First-principles data

We ran LAK on r2SCAN geometries on a Zn atom (bonded to 4 O; 3.58 Å from the defect) (the higher in coupling of 2 such) at interstitial H (charge +1; as a hydroxyl; nearest metals Ga at 2.3 Å, Zn at 2.6 Å, Zn at 2.9 Å, Zn at 3.6 Å and Zn at 3.6 Å) in amorphous InGaZnO4 of low density (5.53 g/cm³) (remark: such values missed their lab check; a learned potential made the glass; includes a lasting rearrangement of the glass; the sign means little, as η is near 1) and found that its quadrupole coupling C_Q of ⁶⁷Zn is 28.3 MHz.